PbTe2 (space group I4/mcm, #140) was studied in r2SCAN meta-GGA, where its density ρ equals 7.57 g/cm^3, its decomposition energy (negative if stable) equals 60 meV atom⁻¹, its cohesive energy equals 2.73 eV per atom and its density of states at the Fermi level equals 0.05 per eV per atom.
Ba3SbI3 (space group I4132, #214) was studied in derived from HSE06, and from the study of self-trapping (r2SCAN+rVV10, with the carrier's self-interaction removed), with any spin-orbit correction, where its calculated band gap (including any spin-orbit correction) minus the self-trapped hole level depth equals 1.18 eV.
Within r2SCAN meta-GGA, Sc4V23PdGe24 (space group C2, #5) is found to have a ΔHf of -0.45 eV per atom.
Ga3O3N (space group R-3m) was studied in r2SCAN meta-GGA, where its magnetic moment equals 0.00 μB/atom.
Within r2SCAN meta-GGA, HfTa3C2 (space group P3m1, #156) (remark: the magnetic order is undecided) is found to have a maximum local magnetic moment of 0.04 μB, a Js of 0.04 T and an absolute DOS spin polarization at EF of 13 %.
YNb15B16 (space group Cmm2) was studied in r2SCAN meta-GGA, where its calculated bandgap energy equals 0.00 eV.
The (30-31) surface of HfZr2 (space group P6/mmm) was studied in r2SCAN meta-GGA, where its workfunction equals 3.28 eV.
the Mn5Al8(110) surface (space group I-43m, #217) was studied in r2SCAN meta-GGA, where its workfunction equals 4.33 eV.
Within r2SCAN meta-GGA, the La2MgTiO6(010) surface (space group P21/c, #14) is found to have an ionization potential (IP) of 5.97 eV.
Within r2SCAN+D4, the (0001) surface of Sb4SeS2 (space group R-3m) is found to have an E_surf of 0.16 J/m2.
the Ir2GaGe2(02-21) surface (space group P-3m1, #164) was studied in r2SCAN meta-GGA, where its E_surf equals 1.00 J/m2.
Within r2SCAN meta-GGA, the Ca2LaGe4(001) surface (space group Immm, #71) is found to have a workfunction of 2.24 eV.
Within r2SCAN meta-GGA, TiV3C2As2 (space group P3m1, #156) is found to have an elastic shear modulus of 135 GPa and an E of 333 GPa.
Within r2SCAN meta-GGA, a neutral Zn vacancy in CdZn3Se4 (space group P-43m) is found to have a change in net magnetic moment per vacancy of 0.87 μB.
Rh2WO6 (space group P42/mnm, #136) was studied in r2SCAN meta-GGA, where its density ρ equals 8.31 g/cm^3, its decomposition energy (negative if stable) equals -5 meV atom⁻¹ and its cohesive energy equals 5.50 eV per atom.
Within HSE06 hybrid DFT, K2ZrO3 (space group Pnma, #62) is found to have a calculated min. direct gap of 5.38 eV.